DFT results

formula	space group	theory	result
Pd6CuSn2	C2/m, no. 12	r2SCAN meta-GGA	bulk modulus 162 GPa
Mn2Fe3Co6Ge	Immm, no. 71	r2SCAN meta-GGA	shear modulus 119 GPa; Young's modulus 299 GPa